Mo(110) (clean surface), reaction MoCl5 → MoCl4* + Cl* at a full inhibitor layer of pivalic acid (bound by tBuCOOH → C5H9O* + O* + ½ H2; 2.6 per nm²), simulation cell cross-section 1.54 nm² | optB88-vdW//r2SCAN+rVV10 (remark: not checked against measurements; other bonds change too; the inhibitors move aside, over an unknown barrier) | reaction energy before product desorption, relative to the separated reactants: -1.75 eV
CH3C(C)CHC(C)CH3* → CH3C(C)CHC(C)CH2* + H* on Ru(0001) precovered with 3.9 O/nm², cell cross-section 1.02 nm^2 | r2SCAN+rVV10//rev-vdW-DF2 (remark: not checked against measurements) | reaction energy relative to isolated adsorbed species, without coadsorbate interactions: 0.45 eV
Si(100)-(2×1), with one OH and one H on each dimer, and every OH on the same side of the row, reaction OH* + BuSH → SBu* + H2O (BuSH = butanethiol), 1.18 nm² cell | optB88-vdW//r2SCAN+rVV10 (remark: not checked against measurements) | reaction energy before product desorption, relative to the separated reactants: -0.71 eV | reaction energy to the fully separated products, referenced to the separated reactants: -0.19 eV | reaction energy from the separated reactants to the separated products, with the surface annealed: -0.30 eV | energy of desorption of the volatile product: 0.52 eV
a-SiO2 with an OH site density of 4.1 sites/nm², reaction Ru(tmm)(CO)3 → Ru(tmm)(CO)2* + CO (Ru(tmm)(CO)3 = tricarbonyl(trimethylenemethane)ruthenium) at a full inhibitor layer of methanesulfonic acid (bound by MeSO3H + OH* → CH3SO3* + H2O; 3.4 per nm²), less one molecule per cell,, simulation cell cross-section 1.45 nm² | HSE06-D3(BJ)//r2SCAN+rVV10 (remark: not checked against measurements; a product has no bond to the surface, and might desorb; one patch of a glass that a learned potential made; the slab has a lower form) | reaction energy before product desorption, relative to the separated reactants: 0.96 eV | reaction energy to the fully separated products, referenced to the separated reactants: 1.25 eV
clean TiN(100) surface, reaction AlMe2(OiPr) → C5H12AlO* + H* (by C-H scission, with the H going to the surface's N; AlMe2(OiPr) = isopropoxodimethylaluminium), simulation cell cross-section 1.16 nm² | RPBE//r2SCAN+rVV10 (remark: not checked against measurements) | reaction energy before product desorption, relative to the separated reactants: 0.82 eV
RhF6* + Zn* -> RhF5* + ZnF* on Rh (111) | r2SCAN+rVV10//rev-vdW-DF2 (remark: this method puts whole depositions too far uphill; the energy of spin polarization is rev-vdW-DF2's; the slab's lower magnetic state isn't used) | reaction energy relative to isolated adsorbed species, without coadsorbate interactions: -2.17 eV
a-HfO2 with an OH site density of 6.7 sites/nm², reaction CF3COOH → O2CCF3* + H*, simulation cell cross-section 1.19 nm² | r2SCAN+rVV10 (remark: not checked against measurements; one patch of a glass that a learned potential made; other bonds change too) | reaction energy before product desorption, relative to the separated reactants: -1.82 eV
Ir(CH2CHCH2)(a) → Ir(a) + CH2CHCH2(a) on the (211) face of iridium | optB88-vdW//rev-vdW-DF2 (remark: this method puts whole depositions too far uphill) | reaction energy relative to isolated adsorbed species, without coadsorbate interactions: -0.20 eV
amorphous Si3N4 with 4.3×10¹⁴ cm⁻² NH2 and 4.3×10¹⁴ cm⁻² NH, reaction [C4H7O2]* + Hf(NMe2)4 → NMe2* + [C4H7O2]Hf(NMe2)3 (Hf(NMe2)4 = tetrakis(dimethylamido)hafnium) at a full inhibitor layer of butanoic acid (bound by nPrCOOH + NH2* → C4H7O2* + NH3; 4.3 per nm²), less one molecule per cell,, simulation cell cross-section 1.16 nm² | HSE06-D3(BJ)//r2SCAN+rVV10 (remark: not checked against measurements; its edge-sharing tetrahedra may be unusually reactive; one patch of a glass that a learned potential made; the slab has a lower form) | reaction energy before product desorption, relative to the separated reactants: -1.28 eV | reaction energy to the fully separated products, referenced to the separated reactants: -0.39 eV
dissociation of adsorbed SiH2Cl into SiHCl* and H* on Si-terminated t-WSi2(112) (tetragonal) | optB88-vdW//rev-vdW-DF2 (remark: not checked against measurements) | reaction energy relative to isolated adsorbed species, without coadsorbate interactions: -0.33 eV